Calculated properties

| Formula | Space group | System | Theory | Remark | Defect formation energy E^f for a mid-gap Fermi level [eV] | q minimizing the formation energy E_f(q) at E_F = E_g/2 above the VBM [e] |
|---|---|---|---|---|---|---|
| GaAl3P4 | P-43m | Si on Al's site, an ordered alloy, with the pure elements as reservoirs | r2SCAN with HSE06 band edges | not checked against measurements | 1.06 | 1 |
| luzonite Ga3AlAs4 | P-43m | Ge on As's site, an ordered alloy, with the pure elements as reservoirs | rev-vdW-DF2 with HSE06 band edges | not checked against measurements | 1.02 | -1 |
| ordered Mg0.75Cd0.25Te | P-43m | Y_Mg, ordered alloy, elemental reference states for all atomic chemical potentials | rev-vdW-DF2 with HSE06 band edges | not checked against measurements | -0.42 | 1 |
| zinc blende SZn | F-43m | Cl_i, atoms exchanged with reservoirs of the pure elements | rev-vdW-DF2 with HSE06 band edges | a lower state may be missing; not checked against measurements | 2.31 | 1 |